Calculated properties

Compound  Space group  Method  Remark  Result
rhombohedral Fr$_4$ZnAs$_2$ (francium zinc arsenide)  #166  PET-MAD-S 1.6+D3(BJ) (machine-learned potential)  without LO-TO splitting  ω$_{max}$(Γ) 345 cm-1
WMnIrRh  I-4m2  DFT-r2SCAN  not the ground state  volume 14 Å^3/atom
tetragonal CaPPd$_2$Si  #107  HISS  -  density of electronic states g(E) within roughly 0.2 eV on either side of the Fermi level 0.298 states/eV per atom
AuSbS2  Cm  DFT (LDA)  doubtful: it includes the strain energy of another functional's geometry  ΔE$_f$ 0.0 eV/atom